r2SCAN+rVV10 gives a 5-atom Al cluster on graphene (lowest flat-lying form) a shortest Al-Al internuclear distance in the cluster of 2.48 angstrom, a shortest bond length to surface C of 3.46 angstrom, a Σm_Hirshfeld over the cluster atoms (spin only) of 0.8 Bohr magnetons and a cluster–support adhesion energy, E_adh (gas-phase cluster fixed in the adsorbed geometry as reference, positive for binding) of 0.64 eV.
r2SCAN+rVV10 predicts that adsorbed Al cluster of size n = 4 on an isolated MoS2 monolayer with a 1/16 fraction of S vacancies in its top S plane (most stable isomer lying flat on the surface) (remark: the flat form isn't level) has a shortest Al-Al internuclear distance in the cluster of 2.66 angstrom, a shortest bond length to surface S of 2.53 angstrom, a cluster charge by Bader (QTAIM) partitioning of 2.74 e, a Σm_Hirshfeld over the cluster atoms (spin only) of 0.0 Bohr magnetons and a cluster–support adhesion energy, E_adh (gas-phase cluster fixed in the adsorbed geometry as reference, positive for binding) of 5.83 eV.
r2SCAN+rVV10 gives a 2-atom Al cluster on α-cristobalite SiO2(101) with 4.9 F per nm² (lowest flat-lying form) a shortest Al-Al internuclear distance in the cluster of 2.71 angstrom, a shortest bond length to surface F of 3.08 angstrom, a cluster charge by Bader (QTAIM) partitioning of 0.11 e, a Σm_Hirshfeld over the cluster atoms (spin only) of 1.8 Bohr magnetons and a cluster–support adhesion energy, E_adh (gas-phase cluster fixed in the adsorbed geometry as reference, positive for binding) of 0.31 eV.
r2SCAN+rVV10 gives a cluster of 5 Al atoms on the bare GaAs(110) surface (most stable isomer lying flat on the surface) (remark: the flat form isn't level) a shortest Al-Al internuclear distance in the cluster of 2.55 angstrom, a shortest bond length to surface As of 2.51 angstrom, a Σm_Hirshfeld over the cluster atoms (spin only) of 0.5 Bohr magnetons and a cluster–support adhesion energy, E_adh (gas-phase cluster fixed in the adsorbed geometry as reference, positive for binding) of 7.91 eV.
r2SCAN+rVV10 gives Al ad-cluster of 4 atoms on Ir(111) (most stable three-dimensional or standing geometry) a shortest Al-Al internuclear distance in the cluster of 2.55 angstrom, a shortest bond length to surface Ir of 2.45 angstrom, a Σm_Hirshfeld over the cluster atoms (spin only) of 0.0 Bohr magnetons and a cluster–support adhesion energy, E_adh (gas-phase cluster fixed in the adsorbed geometry as reference, positive for binding) of 11.94 eV.
PBEsol gives a cluster of 5 Al atoms on the clean Ta termination of θ-TaN(0001) (most stable isomer lying flat on the surface) a shortest Al-Al internuclear distance in the cluster of 2.63 angstrom, a shortest bond length to surface Ta of 2.69 angstrom, a cluster charge by Bader (QTAIM) partitioning of 0.11 e, a Σm_Hirshfeld over the cluster atoms (spin only) of 0.0 Bohr magnetons and a cluster–support adhesion energy, E_adh (gas-phase cluster fixed in the adsorbed geometry as reference, positive for binding) of 13.73 eV.
r2SCAN+rVV10 gives a cluster of 5 Al atoms on the bare ZrN(100) surface (most stable three-dimensional or standing geometry) a shortest Al-Al internuclear distance in the cluster of 2.67 angstrom, a shortest bond length to surface N of 2.00 angstrom, a cluster charge by Bader (QTAIM) partitioning of 0.70 e, a Σm_Hirshfeld over the cluster atoms (spin only) of 0.0 Bohr magnetons and a cluster–support adhesion energy, E_adh (gas-phase cluster fixed in the adsorbed geometry as reference, positive for binding) of 9.68 eV.
r2SCAN+rVV10 gives a 6-atom Al cluster on CH3-terminated Si(111), with one CH3 per top-layer Si atom (most stable three-dimensional or standing geometry) a shortest Al-Al internuclear distance in the cluster of 2.56 angstrom, a shortest bond length to surface H of 3.15 angstrom, a cluster charge by Bader (QTAIM) partitioning of 0.05 e, a Σm_Hirshfeld over the cluster atoms (spin only) of 0.2 Bohr magnetons and a cluster–support adhesion energy, E_adh (gas-phase cluster fixed in the adsorbed geometry as reference, positive for binding) of 0.47 eV.
r2SCAN+rVV10 gives a cluster of 6 Al atoms on the bare TiN(100) surface (most stable three-dimensional or standing geometry) a shortest Al-Al internuclear distance in the cluster of 2.57 angstrom, a shortest bond length to surface N of 1.95 angstrom, a Σm_Hirshfeld over the cluster atoms (spin only) of 0.0 Bohr magnetons and a cluster–support adhesion energy, E_adh (gas-phase cluster fixed in the adsorbed geometry as reference, positive for binding) of 9.48 eV.
r2SCAN+rVV10 predicts that a 3-atom Al cluster on bare InP(110) (lowest flat-lying form) (remark: may include a change of the surface itself; the flat form isn't level) has a shortest Al-Al internuclear distance in the cluster of 2.85 angstrom, a shortest bond length to surface P of 2.31 angstrom, a cluster charge by Bader (QTAIM) partitioning of 3.41 e, a Σm_Hirshfeld over the cluster atoms (spin only) of 0.6 Bohr magnetons and a cluster–support adhesion energy, E_adh (gas-phase cluster fixed in the adsorbed geometry as reference, positive for binding) of 5.16 eV.
r2SCAN+rVV10 predicts that a 3-atom Al cluster on monolayer WSe2 (lowest heaped or upright form) has a shortest Al-Al internuclear distance in the cluster of 2.51 angstrom, a shortest bond length to surface Se of 2.60 angstrom, a cluster charge by Bader (QTAIM) partitioning of 0.57 e, a Σm_Hirshfeld over the cluster atoms (spin only) of 0.7 Bohr magnetons and a cluster–support adhesion energy, E_adh (gas-phase cluster fixed in the adsorbed geometry as reference, positive for binding) of 0.85 eV.
r2SCAN+rVV10 predicts that a supported cluster of 5 aluminum atoms on bare β-Si3N4(0001) (most stable isomer lying flat on the surface) (remark: the surface is metastable, as it has a lower form) has a shortest Al-Al internuclear distance in the cluster of 2.64 angstrom, a shortest bond length to surface N of 1.82 angstrom, a cluster charge by Bader (QTAIM) partitioning of 6.45 e, a Σm_Hirshfeld over the cluster atoms (spin only) of 0.6 Bohr magnetons and a cluster–support adhesion energy, E_adh (gas-phase cluster fixed in the adsorbed geometry as reference, positive for binding) of 15.76 eV.
PBEsol gives Al ad-cluster of 4 atoms on Rh(111) (most stable three-dimensional or standing geometry) a shortest Al-Al internuclear distance in the cluster of 2.59 angstrom, a shortest bond length to surface Rh of 2.36 angstrom, a cluster charge by Bader (QTAIM) partitioning of 3.33 e, a Σm_Hirshfeld over the cluster atoms (spin only) of 0.0 Bohr magnetons and a cluster–support adhesion energy, E_adh (gas-phase cluster fixed in the adsorbed geometry as reference, positive for binding) of 11.31 eV.
r2SCAN+rVV10 gives Al_5 on clean α-Al2O3(0001) (most stable isomer lying flat on the surface) (remark: the flat form isn't level) a shortest Al-Al internuclear distance in the cluster of 2.58 angstrom, a shortest bond length to surface O of 1.85 angstrom, a Σm_Hirshfeld over the cluster atoms (spin only) of 0.3 Bohr magnetons and a cluster–support adhesion energy, E_adh (gas-phase cluster fixed in the adsorbed geometry as reference, positive for binding) of 7.84 eV.